First-principles data

r2SCAN meta-GGA gives a Zn atom (with a share of the trapped electrons; neighbours O at 1.94 and 2.07 Å; nearest metal Ga at 2.51 Å; 1.57 Å from the defect) at an O vacancy (charge 0; the missing O was bonded to 1 In, 1 Ga and 1 Zn; nearest metals Zn at 1.6 Å, Ga at 1.8 Å, In at 2.5 Å, Zn at 2.6 Å and In at 3.1 Å) in InGaZnO₄ in a low-density amorphous state at 5.24 g/cm³ (remark: a learned potential made the glass) a number of s electrons gained within the atom's sphere on introducing the defect of 0.10. HSE06-D3(BJ)//r²SCAN+rVV10 with a CCSD(T) cluster correction gives the etch step (*O)2SiF2 + H2O(g) + H2O(g) → (*O)SiF2(OH) + *OH + H2O(g) (H2O breaking the Si-O back bond, with a second H2O as the proton's relay) on α-quartz SiO2(0001) with 9.7 geminal silanols per nm² (1.44 nm² cell) (remark: r2SCAN+rVV10 missed its lab check on barriers) an E_act (adsorbed reactants → TS) of 1.69 eV, a relative TS energy (separated reactants = 0) of 0.53 eV and an energy barrier for the back reaction from the adsorbed product complex of 0.98 eV.